Calculated properties

Compound; Case; Method; Remark; Stable charge state q at EF = EV (GaN) [e]; Most stable defect charge when the Fermi energy is at the bottom of the GaN conduction band [e]
an N vacancy near the interface of Si3N4 on the polar faces of GaN; 1.4 Å into the amorphous Si3N4 from interface 2, the N face, (000-1), of GaN against Si3N4; r²SCAN; "one site in one model; shallow levels aren't counted"; 1; -1
Si-on-Ga substitution near the SiO₂/polar GaN interfaces; 3.3 Å into the GaN from interface 1, the Ga face, (0001), of GaN against SiO2, at a site bonded to 4 N; r²SCAN; "one site in one model; shallow levels aren't counted"; 1; 0.00
O interstitial defect near the Al₂O₃–GaN(0001) interface; 3.8 Å into the amorphous Al2O3 from interface 1, the Ga face, (0001), of GaN against Al2O3, bonded to 2 Al + 1 O at charge 0, bonded to 3 Al at charge -2; TASK; "one site in one model; shallow levels aren't counted"; 0.00; -2
an N vacancy near the interface of pseudomorphic Al0.5Ga0.5N on GaN(0001); 3.5 Å into the Al0.5Ga0.5N from interface 1, the Ga face, (0001), of GaN against Al0.5Ga0.5N, at a site bonded to 2 Al + 2 Ga; HSE06; "one site in one model; shallow levels aren't counted"; 3; 1
interfacial N-vacancy–H complex in the coherently strained Al₀.₂₅Ga₀.₇₅N/GaN(0001) heterostructure; 1.0 Å into the Al0.25Ga0.75N from interface 1, the Ga face, (0001), of GaN against Al0.25Ga0.75N; TASK; "one site in one model; shallow levels aren't counted; the passivant doesn't stay bonded at the defect"; 2; 0.00